Computed values

We ran DFT-r2SCAN on Hf3VCo4 (P4/mmm, tetragonal) (+2% (001) biaxial strain) (remark: doubtful) and found that its E(ε) − E(0) is 10.48 meV per atom and its mean biaxial stress (tension positive) is 5.551 GPa.